K5ScO4 in Pmmn | r2SCAN shifted to the HSE06 gap | refractive index at 589 nm for light polarized along a: 1.68 | refractive index n_b at 589 nm: 1.69 | refractive index along the c axis at 589 nm: 1.66